DFT results

| Compound | Symmetry | Method | Computed E_g^dir [eV] |
|---|---|---|---|
| MgO6Zn5 | P-3m1, no. 164 | HSEsol | 3.114 |
| CaO3 | Aea2, no. 41 | mTASK | 4.455 |